Calculated properties

ScPd14Zn (P4/mmm), neutral B_i, 32-atom supercell, referenced to the pure elements by GGA-PBEsol => formation energy -1.0 eV
MgRh6SiAs3 (P-6m2), neutral Mg_As, 33-atom supercell, referenced to the pure elements by HSE (remark: doubtful: it includes the strain energy of another functional's geometry) => formation energy 1.0 eV
Ru5Si3 (P6_3/mcm), neutral Va_Ru (14-fold site), supercell of 32 atoms, under ruthenium-rich conditions by r²SCAN => formation energy 0.1 eV
WTi7Si5Ge3 (Pm), neutral Va_Ti (site 6 of 7), 32-atom supercell, referenced to the pure elements by PET-OMAD-S (machine-learned potential) => formation energy 2.2 eV
HfTiN2 (P63/mmc), neutral Ti vacancy, 32-atom cell, from the pure elements by HSE (remark: doubtful: it includes the strain energy of another functional's geometry) => formation energy 3.8 eV
TaNb3W2C3 (P3m1), neutral Va_W (site 2 of 2), 36-atom supercell, referenced to the pure elements by r²SCAN => formation energy 3.5 eV
Pd6InSb (P4/mmm), neutral In_Sb, 32-atom supercell, referenced to the pure elements by r²SCAN => formation energy -0.1 eV
In2Ga3P5 (I-4m2), neutral Va_P (next to 4 Ga), 30-atom supercell, referenced to the pure elements by GGA-PBEsol => formation energy 3.5 eV
LaAlGeO5 (C2/c), neutral Va_O (next to 2 Al), 32-atom supercell, referenced to the pure elements by N12 => formation energy 6.6 eV
Ca2Au3Zn6 (P31m), neutral Zn_Au, 33-atom supercell, referenced to the pure elements by GGA-PBEsol => formation energy 0.8 eV
Ga3BNP3 (Amm2), neutral Va_Ga (next to 1 N), 32-atom supercell, referenced to the pure elements by HSE (remark: doubtful: it includes the strain energy of another functional's geometry) => formation energy 4.0 eV
Sb2AsS2, neutral Va_As in a sheet, 30-atom supercell, referenced to the pure elements by HSE (remark: doubtful: it includes the strain energy of another functional's geometry) => formation energy 1.7 eV
YScN2 (Pmm2), neutral Sc_Y (site 3 of 4), 32-atom supercell, referenced to the pure elements by r2SCAN+D3(BJ)-ATM => formation energy -0.4 eV
Sr2Ag4ZnAl3 (P-4m2), neutral Va_Al (5-fold site), 40-atom supercell, referenced to the pure elements by GGA-PBEsol => formation energy 0.9 eV
AgAlSe2 (P-4m2), neutral Va_Se, 32-atom supercell, referenced to the pure elements by HSE => formation energy 2.7 eV
LaInO3 (P2_1/m), neutral Va_O (site 3 of 3), 30-atom supercell, referenced to the pure elements by HSE => formation energy 3.9 eV